Calculated properties

With DFT (r2SCAN), we obtain for tetragonal In2RhSc (I4/mmm) a reflectivity (450 nm) of 58 %, a reflectivity (550 nm) of 62 %, a reflectivity (633 nm) of 65 % and a reflectivity (650 nm) of 65 %. Calculations on monoclinic C16H16N2O4Se (C2/c) with r2SCAN+rVV10 yield an E_above_hull of 200 meV atom⁻¹, an E_coh of 4.95 eV/atom and a volumetric mass density of 1.71 g/cm³.